Computed values

BN (boron nitride) [#187] / rSCAN (remark: doubtful: it includes the strain energy of another functional's geometry) / structural energy difference relative to the P63/mmc form -1.94 meV per atom